Calculated properties

We ran r2SCAN meta-GGA on Y3Au2Cd3 (space group #189) and found that its mean Bader basin volume (Y) is 16.5 Å³, its mean Bader basin volume (Au) is 29.6 Å³ and its mean Bader basin volume (Cd) is 27.8 Å³.
When Ba2Pt6GaSi (space group #166) is calculated with r2SCAN meta-GGA (remark: metallic, and in good metals electrons carry most of the heat), the bulk over shear modulus is 3.85, the longitudinal sound speed is 3.63 km/s, the transverse sound speed is 1.59 km/s, the mean sound speed is 1.80 km/s, the Debye temperature is 193 K and the minimum lattice thermal conductivity is 0.49 W/(m K).
When C18H20N6O10 (space group #5) is calculated with r2SCAN+rVV10, the distance to the next valence band is 0.00 eV.
When Rb2Pb2Se2S (space group #12) is calculated with r2SCAN+rVV10, the hole mass (at 20° from [101]) is 0.35 m_e, the hole mass (along b) is 1.7 m_e and the hole mass (at 17° from [10−1]) is 3.9 m_e.